r²SCAN ΔSCF on r²SCAN+rVV10 geometries gives a C atom (in a molecule with no bond to the surface; bonded to 3 H and C; one of 8 alike) of intact adsorbed Hf(NEt2)4 on α-cristobalite SiO2(101) surface with 4.9 single silanol groups per nm² (coverage 0.61 per nm²) (remark: not checked against measurements; at best metastable, as a reacted form is lower) a core-level C 1s binding-energy shift (relative to C bonded to 3 H and C in gaseous Hf(NEt2)4) of 0.24 eV.
RPBE//rev-vdW-DF2 gives (CH3)3CNH2 adsorbate on Ru(0001) predosed with 2.9 tmm per square nanometre (1.02 nm² cell, tmm: trimethylenemethane) (remark: the same calculation in rev-vdW-DF2 missed its lab check on clean surfaces; it binds differently on the clean surface) an adsorption energy difference from the bare surface (positive if weaker) of 0.44 eV.